compound & space group & theory & remark & result \\
\hline
monoclinic Nd2Ta2O7Cl2 & C2/m & GW (G0W0 from r²SCAN) & 4f levels left out & theoretical least direct gap 5.35 eV; quasiparticle weight at valence top 0.76; quasiparticle weight at conduction bottom 0.81; theoretical band gap with spin-orbit coupling 5.02 eV; theoretical least direct gap with spin-orbit coupling 5.27 eV \\
monoclinic NaAgS5 & P2/c & r²SCAN+rVV10 & - & electron effective mass 0.64 m_e \\
monoclinic Sr6Pd3Zn & P2_1/m & DFT (r2SCAN) & - & mean Bader charge (Sr) 1.14 e; mean Bader charge (Pd) -1.86 e; mean Bader charge (Zn) -1.28 e \\
cubic HfTi3CN3 & Pm-3m & DFT (r2SCAN) & - & formation energy -1.71 eV/atom \\
hexagonal Y3Sc3NiTe2 & P-62m & DFT (r2SCAN) & - & states at the Fermi level per eV per atom of its element (Y 4d) 1.01; states at the Fermi level per eV per atom of its element (Sc 3d) 1.49; states at the Fermi level per eV per atom of its element (Ni 3d) 0.65; states at the Fermi level per eV per atom of its element (Te 5s) 0.006; states at the Fermi level per eV per atom of its element (Te 5p) 0.059 \\
triclinic SrGa2(SeO3)4 & P-1 & DFT (r2SCAN) & - & electrons per atom (filled shells, O 2p) 4.9; band centre from the valence band top (filled shells, O 2p) -2.63 eV \\
SrCuScSe3 & P21/m & DFT (r2SCAN) & - & elastic constant (C11) 73.9 GPa; elastic constant (C12) 32.5 GPa; elastic constant (C13) 41.0 GPa; elastic constant (C22) 122 GPa; elastic constant (C23) 29.5 GPa; elastic constant (C33) 95.1 GPa \\
C15H18F2O4 & P21 & hybrid DFT (HSE06) & - & theoretical band gap 5.64 eV \\
tetragonal Y3MgPt12 & P4/mmm & DFT (r2SCAN) & - & absorption of a small sphere in water (400 to 700 nm) 9.3 μm²/μm³; absorption of a small sphere in water (700 to 1350 nm) 6.0 μm²/μm³ \\
monoclinic Li2PbZnO4 & P2/m & DFT (r2SCAN) & - & electron mass (along b) 0.38 m_e; electron mass (at 8° from a) 0.39 m_e; electron mass (at 8° from the normal to the ab plane) 0.43 m_e \\
Ta5Cr & C2/m & DFT (r2SCAN) & - & nearest neighbours (Ta–Cr) 2.70 Å; nearest neighbours (Ta–Ta) 2.80 Å \\
MnSi(BO3)2 & R-3 & r²SCAN+U & - & field gradient Vzz (B) 2.87 ×10²¹ V/m²; field gradient's asymmetry (B) 0.00; quadrupole coupling size (B) 2.82 MHz; highest NQR line (B) 1.41 MHz; field gradient Vzz (O) -8.36 ×10²¹ V/m²; field gradient's asymmetry (O) 0.86 \\
tetragonal TiNiAu & I4mm & DFT (r2SCAN) & - & nearest neighbours (Ti–Ni) 2.56 Å; nearest neighbours (Ti–Au) 2.68 Å \\
hexagonal Ba5Re3O15Cl & P6_3cm & r²SCAN shifted to the HSE06 gap & - & onset of direct absorption at 1 per μm 4.19 eV; theoretical onset above band gap 0.07 eV; onset of direct absorption at 10 per μm 4.82 eV; direct absorption at 589 nm 0.00 per μm; efficiency of an ideal solar cell 0.5 μm thick by direct absorption 0.0 % \\
cubic CrFe4Pt & F-43m & DFT (r2SCAN) & - & sizes of spin moments (with spin-orbit coupling, Cr) 3.43 μB; sizes of spin moments (with spin-orbit coupling, Fe) 2.74 μB; sizes of spin moments (with spin-orbit coupling, Pt) 0.33 μB; net spin moment (with spin-orbit coupling) 7.40 μB per formula unit \\
MgIr3Ga2 & P4/mmm & DFT (r2SCAN) & - & nearest neighbours (Ir–Ga) 2.56 Å; nearest neighbours (Mg–Ir) 2.69 Å \\